{"compound": "NaNi2ScO6", "space_group": "C2/m", "system": "(001) surface, no spin", "method": "r²SCAN+U+rVV10", "surface energy [J/m2]": 0.5}
{"compound": "GeHfSe4(011)", "space_group": "P21/c", "method": "r²SCAN+rVV10", "surface energy [J/m2]": 0.3}
{"compound": "Li4Mg2S4Sb2Sr3(01-13)", "space_group": "P-3m1", "method": "r²SCAN+rVV10", "surface energy [J/m2]": 0.4}
{"compound": "Ni3PdAu2", "space_group": "C2/m", "system": "(001) surface", "method": "r²SCAN", "surface energy [J/m2]": 0.9}
{"compound": "Co3Sb4Th3(321)", "space_group": "I-43d", "method": "r²SCAN", "surface energy [J/m2]": 1.1}
{"compound": "HfNi2Zr2(001)", "space_group": "P4/mbm", "system": "no spin", "method": "r²SCAN", "surface energy [J/m2]": 1.9}
{"compound": "CaCu3O4(100)", "space_group": "Pm-3n", "method": "r²SCAN+U", "surface energy [J/m2]": 1.5}
{"compound": "Ba4N4Si(111)", "space_group": "P-43n", "method": "r²SCAN+rVV10", "remark": "may be polar", "surface energy [J/m2]": 0.7}
{"compound": "Ag3Hg2Sc(101)", "space_group": "P4/mmm", "method": "r²SCAN", "surface energy [J/m2]": 1.0}
{"compound": "Ga9Ge2BiAs6", "space_group": "C2", "system": "(51-1) surface", "method": "r²SCAN", "surface energy [J/m2]": 0.7}
{"compound": "Ge3O8Zn2(110)", "space_group": "Pmn21", "method": "r²SCAN", "surface energy [J/m2]": 1.1}
{"compound": "LuAg3Sc2S6", "space_group": "P31m", "system": "(10-10) surface", "method": "r²SCAN", "surface energy [J/m2]": 0.6}
{"compound": "Ge2Os5Ti3(10-11)", "space_group": "R-3m", "method": "r²SCAN", "surface energy [J/m2]": 3.0}
{"compound": "Ge2SeTe(110)", "space_group": "Pmc21", "method": "r²SCAN+rVV10", "surface energy [J/m2]": 0.3}
{"compound": "zirconium nitride(20-21)", "space_group": "P63/mmc", "method": "LDA", "surface energy [J/m2]": 2.5}
{"compound": "PbTi3O7", "space_group": "C2/c", "system": "(10-1) surface", "method": "r²SCAN", "surface energy [J/m2]": 0.7}